DFT results

formula & symmetry & theory & computed energy gap [eV] \\
\hline
NbSn2Se4Te2 & P3m1 & DFT-LDA & 0.00 \\
CaAuAs & P4/nmm & HSE06 hybrid DFT & 0.00 \\